Calculated properties

Au (space group Im-3m) by r²SCAN → density 18.64 g/cm³, mean distance to the nearest neighbour 2.835 Å, lattice constant a 3.274 Å, mean distance from Au to its 8 nearest neighbours 2.835 Å; vs experiment: Au (ccp, Fm-3m): density 19.32 g/cm³ (293 K)